PBEsol on r2SCAN+rVV10 geometries predicts that BaTiO3 in the perovskite structure with 1 Ca and 1 Hf substituting for Ba and Ti, respectively, per 8 f.u. (1 SQS cell, unstressed, sp. gr. R3m, a_pc ≤ b_pc ≤ c_pc) (remark: not checked against measurements) has a mean Born effective charge of Ti along a of 6.04 e, a mean Born effective charge of Ti along b of 6.04 e, a mean Born effective charge of Ti along c of 6.04 e, a mean Born effective charge of Hf along a of 6.57 e, a mean Born effective charge of Hf along b of 6.57 e and a mean Born effective charge of Hf along c of 6.57 e. PBEsol on r2SCAN+rVV10 geometries predicts that BaTiO3 in the perovskite structure with 4 Na and 4 Nb substituting for Ba and Ti, respectively, per 8 f.u. (stress-free SQS, single configuration, sp. gr. Cc, pseudocubic c ≥ b ≥ a) (remark: not checked against measurements) has a mean Born effective charge of Ti along a of 6.64 e, a mean Born effective charge of Ti along b of 6.17 e, a mean Born effective charge of Ti along c of 6.17 e, a mean Born effective charge of Nb along a of 8.22 e, a mean Born effective charge of Nb along b of 7.83 e and a mean Born effective charge of Nb along c of 7.83 e. PBEsol on r2SCAN+rVV10 geometries gives TiO2:P,Li (rutile, 3 P_Ti + 1 Li_Ti in 16 f.u.) (space group P1, lowest-energy configuration sampled, fully relaxed at zero pressure, a ≤ b in the parent rutile frame) (remark: not checked against measurements; the rutile cell can't hold a distortion that may lower it) a mean Born effective charge of Ti along a of 5.24 e, a mean Born effective charge of Ti along b of 5.28 e, a mean Born effective charge of Ti along c of 6.67 e, a mean Born effective charge of Li along a of 1.22 e, a mean Born effective charge of Li along b of 1.32 e and a mean Born effective charge of Li along c of 1.35 e. PBEsol on r2SCAN+rVV10 geometries predicts that perovskite BaTiO3 with 2 Gd for Ba and 1 Ba vacancy in 8 formula units (lowest arrangement found, stress-free, space group P4mm, pseudocubic axes a ≤ b ≤ c) (remark: not checked against measurements; functionals give different forms of the perovskite cell) has a mean Born effective charge of Ti along a of 6.54 e, a mean Born effective charge of Ti along b of 6.54 e, a mean Born effective charge of Ti along c of 4.64 e, a mean Born effective charge of O along a of -3.08 e, a mean Born effective charge of O along b of -3.08 e and a mean Born effective charge of O along c of -2.49 e. PBEsol on r2SCAN+rVV10 geometries gives Ba-substituted perovskite SrTiO3 (4 Ba on Sr sites per 8 formula units) (one quasi-random cell, (110) film clamped to the lattice of SrRuO3, space group Ama2, pseudocubic axes a ≤ b) (remark: not checked against measurements; functionals give different space groups; for one orientation of the dopants) a mean Born effective charge of Ti along a of 6.65 e, a mean Born effective charge of Ti along b of 6.65 e, a mean Born effective charge of Ti along c of 7.16 e, a mean Born effective charge of O along a of -3.11 e, a mean Born effective charge of O along b of -3.11 e and a mean Born effective charge of O along c of -3.27 e.